Simulation summary

formula, system, theory, remark, most stable defect charge state with the Fermi energy at the amorphous Si3N4 valence-band edge [e], stable charge state at the CBM of amorphous Si3N4 [e]
nitrogen on the oxygen site near the SiO2/Si3N4 interface, "1.4 Å from interface 2 in a-SiO2, coordinated by 2 Si", TASK, one site in one model; shallow levels aren't counted, 0.00, -1